Computed values

formula, space group, system, method, E_vac − E_CBM [eV]
R8 germanium, #148, "(11-20) face, 17.5 Å film, hydrogen-capped", r²SCAN, 4.18